crystal & space group & theory & volume per atom [Å3/atom] \\
\hline
GeSSe & P3m1 & PET-OMat-S+D3(BJ) (machine-learned potential) & 21.3 \\